Simulation summary

| Compound | Symmetry | Functional | Shear modulus [GPa] | Modulus of elasticity [GPa] |
|---|---|---|---|---|
| monoclinic Al5V4 | C2/m, monoclinic | DFT-r2SCAN | 85 | 206 |
| monoclinic Co7Ba8O21 | Cc, monoclinic | r2SCAN+U | 43 | 111 |
| tetragonal VZrGe | I4/mmm, tetragonal | r2SCAN+rVV10 | 87 | 215 |
| YRhO3 | Pnma | DFT-r2SCAN | 78 | 207 |
| pyrochlore V2Lu2O7 | - | DFT-r2SCAN | 99 | 258 |
| orthorhombic CoNbGe | Pnma, orthorhombic | DFT-PBEsol | 109 | 281 |
| cubic Sc3SbTe3 | I4132, cubic | DFT-r2SCAN | 31 | 75 |
| monoclinic W8NbTa2 | C2/m, monoclinic | DFT-r2SCAN | 125 | 326 |
| monoclinic Cd2BiK3O6 | C2/m, monoclinic | DFT-r2SCAN | 41 | 106 |
| tetragonal EuPm2 | I4/mmm, tetragonal | DFT-r2SCAN | 16 | 39 |
| orthorhombic Sn2Nb | Fddd, orthorhombic | DFT-r2SCAN | 49 | 128 |
| BeHgSi2P4 | I-4 | DFT-r2SCAN | 58 | 143 |